First-principles data

Hf5TiS6 in P-62m was studied in rev-vdW-DF2, where its density of states within about 0.4 eV of the Fermi energy equals 0.149 states/eV per atom.
Within SCAN+rVV10, Hf2SnPtSe8 in P2/m (+2.4% uniaxial strain along [100], other dimensions held) is found to have a density of states within about 0.4 eV of the Fermi energy of 0.219 states/eV per atom.
Sn in Cmce was studied in HSE, where its density of states within about 0.4 eV of the Fermi energy equals 0.415 states/eV per atom and its maximum zone-centre vibrational frequency of the computational cell equals 129.8 1/cm.
Within HSE, ordered Sc₄ZrZn₀.₅Hg₀.₅ in I4/mmm (-1% uniaxial strain along [110]) is found to have a density of states within about 0.4 eV of the Fermi energy of 0.967 states/eV per atom, an elastic strain energy of 0.703 meV atom⁻¹ and a uniaxial stress (tension positive) of -0.761 GPa.
Within r²SCAN+SOC, TaPt₅ in P2/m is found to have a density of states within about 0.4 eV of the Fermi energy of 0.662 states/eV per atom.
V4Se3S5 in Cm was studied in HSE06+D3(BJ), where its density of states within about 0.4 eV of the Fermi energy equals 0.133 states/eV per atom, its spin polarization near the Fermi level equals 53.37 % and its maximum site-projected spin moment equals 1.304 μ_B.
InTe in Fm-3m was studied in PBEsol+D3(BJ), where its density of states within about 0.4 eV of the Fermi energy equals 0.383 states/eV per atom.
Within SG4, ordered W₀.₇₅Mo₁.₂₅Ta in Imm2 is found to have a density of states within about 0.4 eV of the Fermi energy of 0.501 states/eV per atom and a formation energy referenced to the Fm-3m phases of WMo₃ and WTa₃ of -96.36 meV atom⁻¹.
Within r²SCAN, ordered SrSnAs₀.₂₅P₀.₇₅ in Cm (remark: doubtful) is found to have a density of states within about 0.4 eV of the Fermi energy of 0.370 states/eV per atom.
VRh₃ in R-3m was studied in vdW-DF-C09, where its density of states within about 0.4 eV of the Fermi energy equals 0.761 states/eV per atom.
Within r²SCAN+SOC, SrP in C2/m is found to have a density of states within about 0.4 eV of the Fermi energy of 0.587 states/eV per atom.
Within PBEsol+U+SOC, BaRuIrGe2 in F222 is found to have a density of states within about 0.4 eV of the Fermi energy of 0.410 states/eV per atom.